Computed values

With DFT-PBEsol, we obtain for chromium(III) nitride (CrN) (P63/mmc, No. 194) (uniaxially strained by -2% along [1-100]) a DOS near EF (about ±0.2 eV) of 0.650 states/eV per atom, an E_strain of 5.990 meV per atom and a uniaxial stress (+ tensile, − compressive) of -12.47 GPa.
Calculations on Ni4Rh5Cu (P4/mmm, No. 123) (in the unit cell of Ni4Pt5Cu) with DFT-HSE06 (remark: doubtful: a missing or small moment may come from starting with too little spin, or none) yield a DOS near EF (about ±0.2 eV) of 0.911 states/eV per atom.
Calculations on ScRhSnAl4 (P4/mmm, No. 123) (+1% (100) biaxial strain, out-of-plane dimension fixed) with SOGGA yield a DOS near EF (about ±0.2 eV) of 0.353 states/eV per atom, an E_strain of 2.704 meV per atom and a direction-averaged in-plane stress σip (positive for tension) of 2.492 GPa.
Calculations on MnNi2Co3 (C2/m) with DFT-PBEsol yield a DOS near EF (about ±0.2 eV) of 1.646 states/eV per atom, a near-EF spin polarization of -12.44 % and a maximum local spin moment of 2.112 μ_B.
Calculations on NdIrSb (I41md, No. 109) with DFT-HSE06 yield a DOS near EF (about ±0.2 eV) of 0.237 states/eV per atom, a near-EF spin polarization of -0.21 % and a maximum local spin moment of 2.878 μ_B.
With DFT-PBEsol, we obtain for Ba2TaO4 (I4/mmm, No. 139) (uniaxially strained by -1.6% along [001]) a DOS near EF (about ±0.2 eV) of 0.290 states/eV per atom, an E_strain of 2.121 meV per atom and a uniaxial stress (+ tensile, − compressive) of -3.042 GPa.
With vdW-DF, we obtain for Pb2FeMoO6 (P4/mmm, No. 123) a DOS near EF (about ±0.2 eV) of 0.287 states/eV per atom, a near-EF spin polarization of -57.77 % and a maximum local spin moment of 3.517 μ_B.
Calculations on Mn2CrPd6 (Fmmm, No. 69) with DFT-PBEsol yield a DOS near EF (about ±0.2 eV) of 0.929 states/eV per atom, a near-EF spin polarization of 38.71 % and a maximum local spin moment of 3.708 μ_B.
With r2SCAN+D3(BJ), we obtain for 3R-NbS2 (R3m) (+3% uniaxial strain along [11-20]) (remark: doubtful: the average over energy may be far from the value at the Fermi level itself, and can even change the other way) a DOS near EF (about ±0.2 eV) of 0.911 states/eV per atom.
With HSE12s, we obtain for MnAgTl2Te4 (I-42m, No. 121) a DOS near EF (about ±0.2 eV) of 0.333 states/eV per atom, a near-EF spin polarization of -29.30 % and a maximum local spin moment of 4.700 μ_B.
With rSCAN, we obtain for Co2PtTiSi2 (P-4m2, No. 115) (in the unit cell of Co2PtNiSi2) a DOS near EF (about ±0.2 eV) of 0.828 states/eV per atom.
Calculations on Cu6CAs2 (P-31m) (at 10 GPa) with DFT-PBEsol yield a DOS near EF (about ±0.2 eV) of 0.165 states/eV per atom.
Calculations on Mo2NbGe2 (P4/mbm, No. 127) with revTPSS (remark: doubtful) yield a DOS near EF (about ±0.2 eV) of 0.850 states/eV per atom.
Calculations on Cu2HgGeS2Te2 (Fmm2, No. 42) with SG4 yield a DOS near EF (about ±0.2 eV) of 0.105 states/eV per atom.
Calculations on Ti2Ag3 (I4/mmm, No. 139) (at a pressure of 15 GPa) with DFT-r2SCAN yield a DOS near EF (about ±0.2 eV) of 0.579 states/eV per atom, a near-EF spin polarization of 0.62 % and a maximum local spin moment of 0.834 μ_B.
With DFT-r2SCAN, we obtain for Ti2RuRh5 (I4/mmm, No. 139) a DOS near EF (about ±0.2 eV) of 0.979 states/eV per atom.
With MS0, we obtain for Fe3Sn2 (R-3m, No. 166) a DOS near EF (about ±0.2 eV) of 0.399 states/eV per atom, a near-EF spin polarization of 9.60 % and a maximum local spin moment of 2.310 μ_B. Measurements on Fe3Sn2 (R-3m) find an ordered moment of 2.02 μB (rhombohedral, for Fe, 4.2 K).
Calculations on Mo2GaC MAX phase (P63/mmc) with mBEEF yield a DOS near EF (about ±0.2 eV) of 0.533 states/eV per atom.
Calculations on MoRu6Co3 (P3m1, No. 156) with r2SCAN+rVV10 yield a DOS near EF (about ±0.2 eV) of 0.874 states/eV per atom, a near-EF spin polarization of -21.67 % and a maximum local spin moment of 1.940 μ_B.
Calculations on BaSbAs2 (C2/m, No. 12) (shear strain of +2.25% between the [010] and [100] directions) with DFT-HSE06 yield a DOS near EF (about ±0.2 eV) of 0.021 states/eV per atom.
With DFT-r2SCAN, we obtain for Hf2Co3Si4 (P-3m1, No. 164) a DOS near EF (about ±0.2 eV) of 0.600 states/eV per atom.
Calculations on Zr2IrNi3Si4 (P-4m2) (+1% biaxial strain in the (001) plane) with DFT-HSE06 yield a DOS near EF (about ±0.2 eV) of 0.203 states/eV per atom.
With SCAN+rVV10, we obtain for Au4Zn2Al (I4/mmm, No. 139) a DOS near EF (about ±0.2 eV) of 0.281 states/eV per atom.
Calculations on In3GaTe4 (Pmmm) (-2.4% uniaxial strain along [010], other dimensions held) with DFT-PBEsol yield a DOS near EF (about ±0.2 eV) of 0.424 states/eV per atom, an E_strain of 4.431 meV per atom and a uniaxial stress (+ tensile, − compressive) of -2.381 GPa.